First-principles data

According to r²SCAN+rVV10, non-crystalline (B2O3)0.209(SiO2)0.392(CaO)0.342(Al2O3)0.057 (remark: a learned potential made the glass) has a constant-volume specific heat (harmonic approximation, 100 K) of 0.303 J/(g K), a constant-volume specific heat (harmonic approximation, 150 K) of 0.459 J/(g K), a constant-volume specific heat (harmonic approximation, 200 K) of 0.585 J/(g K), a constant-volume specific heat (harmonic approximation, 250 K) of 0.689 J/(g K), a constant-volume specific heat (harmonic approximation, 300 K) of 0.776 J/(g K) and a constant-volume specific heat (harmonic approximation, 400 K) of 0.907 J/(g K).
According to r²SCAN+rVV10, amorphous Si36N28C20H16 at 2.019 g/cm³ (remark: a learned potential made the glass) has a constant-volume specific heat (harmonic approximation, 500 K) of 1.09 J/(g K) and a constant-volume specific heat (harmonic approximation, 600 K) of 1.18 J/(g K).
At the r²SCAN+rVV10 level, non-crystalline (Ta2O5)0.418(HfO2)0.255(ZrO2)0.255(SiO2)0.071 (remark: a learned potential made the glass) shows a constant-volume specific heat (harmonic approximation, 500 K) of 0.373 J/(g K) and a constant-volume specific heat (harmonic approximation, 600 K) of 0.387 J/(g K).
According to r²SCAN+rVV10, non-crystalline SnO2–ZnO–In2O3 (56 mol% SnO2, 29.7 mol% ZnO, 14.3 mol% In2O3) (remark: a learned potential made the glass) has a constant-volume specific heat (harmonic approximation, 500 K) of 0.453 J/(g K) and a constant-volume specific heat (harmonic approximation, 600 K) of 0.467 J/(g K).